Simulation summary

## aqueous-phase ligand exchange equilibrium [Fe(H$_{2}$O)$_{6}$]³⁺ + C$_{2}$H$_{3}$N$_{3}$ ⇄ [Fe(C$_{2}$H$_{3}$N$_{3}$)(H$_{2}$O)$_{5}$]³⁺ + H$_{2}$O, ligand, in any protonation state: 1,2,4-triazole
LC-ωPBE-D3(BJ)/SMD//B3LYP-D4 with no outer waters results
remark: the same calculation in ωB97M-V/SMD missed its lab check; the method's mean absolute error on like measurements is 8.8 log units
lg K for complex formation at 25 °C: 2.9

## complexation equilibrium [Fe(CH$_{3}$N$_{5}$)(OH)(H$_{2}$O)$_{4}$]²⁺ + CH$_{2}$N$_{5}$⁻ ⇌ [Fe(CH$_{3}$N$_{5}$)$_{2}$(OH)$_{2}$(H$_{2}$O)$_{2}$]⁺ + H$_{2}$O in water, ligand, in any protonation state: 5-aminotetrazolate
r2SCAN-D4/SMD//B3LYP-D4 with 12 explicit outer waters results
remark: the same calculation in ωB97M-V/SMD missed its lab check; the method's mean absolute error on like measurements is 1.9 log units
lg K for complex formation at 25 °C: 3.2

## the aqueous equilibrium [Y(HO2)(H2O)6]²⁺ + HO2⁻ ⇌ [Y(HO2)2(H2O)5]⁺ + H2O, ligand, in any protonation state: peroxide
PBE0-D3(BJ)/SMD//B3LYP-D4 with 12 explicit outer waters results
remark: the same calculation in ωB97M-V/SMD missed its lab check; the method's mean absolute error on like measurements is 2.2 log units
lg K for complex formation at 25 °C: 4.1

## aqueous equilibrium [Au(S2O3)(H2O)]⁻ + S2O3²⁻ ⇌ [Au(S2O3)2]³⁻ + H2O, ligand, in any protonation state: thiosulfate
ωB97M-V/SMD//B3LYP-D4 with no outer waters results
remark: this method missed its lab check; the method's mean absolute error on like measurements is 8.1 log units
lg K for complex formation at 25 °C: 16.9
standard-state reaction Gibbs free energy (25 °C): -96.7 kJ/mol

## aqueous equilibrium [Ce(H2O)9]⁴⁺ + C2H3O2⁻ ⇌ [Ce(C2H4O2)(OH)(H2O)7]³⁺ + H2O, ligand, in any protonation state: acetate
LC-ωPBE-D3(BJ)/SMD//B3LYP-D4 with no outer waters results
remark: the same calculation in ωB97M-V/SMD missed its lab check; the method's mean absolute error on like measurements is 8.8 log units
lg K for complex formation at 25 °C: 16.4

## the aqueous equilibrium [ZrCl5(H2O)]⁻ + Cl⁻ ⇌ [ZrCl6]²⁻ + H2O
DLPNO-CCSD(T)/CBS//B3LYP-D4 plus ωB97M-V/SMD solvation with no outer waters results
remark: the same calculation in ωB97M-V/SMD missed its lab check; the method's mean absolute error on like measurements is 9.5 log units
lg K for complex formation at 25 °C: 5.5

## reaction [In(H$_{2}$O)$_{6}$]³⁺ + C$_{3}$H$_{6}$NO$_{3}$⁻ ⇌ [In(C$_{3}$H$_{6}$NO$_{3}$)(H$_{2}$O)$_{4}$]²⁺ + 2 H$_{2}$O in aqueous solution, ligand, in any protonation state: L-serinate
ωB97M-V/C-PCM//B3LYP-D4 with no outer waters results
remark: the same calculation in ωB97M-V/SMD missed its lab check
lg K for complex formation at 25 °C: 27.7

## the aqueous equilibrium [Co(C2O4)(H2O)4] + C2O4²⁻ ⇌ [Co(C2O4)2(H2O)2]²⁻ + 2 H2O, ligand, in any protonation state: oxalate
PBE0-D3(BJ)/SMD//B3LYP-D4 with 12 explicit outer waters results
remark: the same calculation in ωB97M-V/SMD missed its lab check; the method's mean absolute error on like measurements is 2.2 log units
lg K for complex formation at 25 °C: 2.1

## conversion of aqueous [Ba(H$_{2}$O)$_{9}$]²⁺ to [Ba(H$_{3}$SiO$_{4}$)(H$_{2}$O)$_{7}$]⁺ with uptake of one H$_{3}$SiO$_{4}$⁻ and loss of 2 H$_{2}$O, ligand, in any protonation state: silicate
PBE0-D3(BJ)/SMD//B3LYP-D4 with 12 explicit outer waters results
remark: the same calculation in ωB97M-V/SMD missed its lab check; the method's mean absolute error on like measurements is 2.2 log units
lg K for complex formation at 25 °C: -2.9

## aqueous complexation reaction [Co(H$_{2}$O)$_{6}$]³⁺ + C$_{2}$H$_{2}$N$_{3}$⁻ = [Co(C$_{2}$H$_{3}$N$_{3}$)(OH)(H$_{2}$O)$_{4}$]²⁺ + H$_{2}$O, ligand, in any protonation state: 1,2,4-triazole
ωB97M-V/SMD//B3LYP-D4 with 12 explicit outer waters plus a DLPNO-CCSD(T) correction found without them results
remark: the same calculation in ωB97M-V/SMD missed its lab check; the method's mean absolute error on like measurements is 2.3 log units
lg K for complex formation at 25 °C: 14.9

## the aqueous equilibrium [Ni(C2H3N3)(H2O)5]²⁺ + C2H3N3 ⇌ [Ni(C2H3N3)2(H2O)4]²⁺ + H2O, ligand, in any protonation state: 1,2,4-triazole
PBE0-D3(BJ)/SMD//B3LYP-D4 with 12 explicit outer waters results
remark: the same calculation in ωB97M-V/SMD missed its lab check; the method's mean absolute error on like measurements is 2.2 log units
lg K for complex formation at 25 °C: 2.6

## aqueous equilibrium [Co(HO2)2(H2O)3] + HO2⁻ ⇌ [Co(HO2)3(H2O)3]⁻, ligand, in any protonation state: peroxide
PBE0-D3(BJ)/SMD//B3LYP-D4 with no outer waters results
remark: the same calculation in ωB97M-V/SMD missed its lab check; the method's mean absolute error on like measurements is 8.8 log units
lg K for complex formation at 25 °C: 4.8